HSE06 ΔSCF on r2SCAN geometries run on amorphous InGaO_x (In/Ga = 1/5), In atom (with a share of the trapped electrons; neighbours O at 2.19, 2.22, 2.32 and 2.33 Å; nearest metal Ga at 2.78 Å; 2.63 Å from the defect) at interstitial H (charge -1; as a hydroxyl; nearest metals Ga at 2.4 Å, In at 2.6 Å, Ga at 2.7 Å, Ga at 2.9 Å and Ga at 2.9 Å) (remark: not checked against measurements; a learned potential made the glass; metals trap two of the electrons, and in HSE06 such forms are almost never as stable as charge +1; without the cell's charged background, about 0.2 eV higher per unit of positive charge) finished: In 3d core-level binding energy shift relative to the In average in the defect-free film = -0.61 eV
TASK on r2SCAN geometries run on heavily magnesium-doped InAlP2 (P-4m2) with 12.5% aluminum-site substitution (1.4×10²¹ cm⁻³), ordered alloy, periodic array of neutral dopants, at the undoped r2SCAN lattice, no spin-orbit coupling (remark: not checked against measurements) finished: valence band maximum relative to the Fermi level = 0.263 eV, EC − EF = 2.850 eV
r2SCAN run on C in Fd-3m, interstitial C next to interstitial C, charge 0, C1 symmetry, local vibrational mode: the highest of 5 found about its light atoms (remark: the defect has a further local mode, which wasn't calculated) finished: change in harmonic wavenumber when both of the defect's carbon-12 atoms are replaced by carbon-13 = -34.1 1/cm, harmonic frequency shift on substituting ¹³C for ¹²C at a neighbouring site 1.28 Å from the defect C atom = -27.7 1/cm
PBEsol ΔSCF on r2SCAN+rVV10 geometries run on bare Cu(111) surface, C atom (bonded to 2 H and 2 C; one of 2 alike) of intact adsorbed BuPO3H2, coverage 0.67 per nm² (remark: not checked against measurements) finished: core-level C 1s binding-energy shift (relative to C bonded to 2 H and 2 C in gaseous BuPO3H2, a mean over 2 such atoms, after adding the adsorbate-free surface's work function) = -1.26 eV
LAK with a full core hole on r2SCAN geometries run on amorphous GaZnO_x (Ga/Zn = 1/5), O atom (neighbours Ga at 1.89 Å (which has 4 O), Zn at 1.92 Å (3 O), Zn at 2.15 Å (4 O), Zn at 2.25 Å (5 O)), defect-free, quenched sample 3, 1 eV broadening, energy scale calibrated to ZnO's measured peak (remark: not checked against measurements; a learned potential made the glass) finished: O K-edge peak absorption cross section (single peak) = 1.14 Mb
PBEsol run on (101) surface of α-cristobalite SiO2 with 4.9 Q³ silanols/nm², band of the bend of OH bonded to Si (mixed with the Si-O stretch of OH bonded to Si; motion of the slab's own bonds; 4 modes per cell) at the reacting site after the step O-SiMe3* + SiCl4 → O-SiCl3* + SiMe3Cl (earlier: SiMe3(NMe2) binds at O-H and loses NMe2 as HNMe2), 1.6 nm² cell (remark: not checked against measurements; the product may have lower forms) finished: infrared intensity per cell for polarization perpendicular to the surface = 240 km/mol
HSE06-D3(BJ)//r2SCAN+rVV10 run on (10-14) MnCl2 surface, reaction Mn* + 2 Cl* + N2H4(g) → Mn vacancy + MnCl2(N2H4)(g) at a top Mn atom (originally bonded to 5 Cl), 1.58 nm² cell (remark: not checked against measurements) finished: total reaction energy per atom removed = 1.89 eV
r2SCAN on r2SCAN+rVV10 geometries run on clean monoclinic HfO2(-111) surface, C atom (in C11H10Co2O5; bonded to O and Co, and to Hf of the surface) of the adsorbed product of the step CCTBA → CO* + C11H10Co2O5* (CCTBA dissociates at its Co-C bond), coverage 0.76 per nm² (remark: the product may have lower forms; less sure, as electrons probably drifted into a level that the hole pulls down) finished: final-state Bader charge of C, including the core-hole charge = 0.31 e, core-hole-induced increase in the adsorbate's Bader electron count (overestimates CT) = 0.21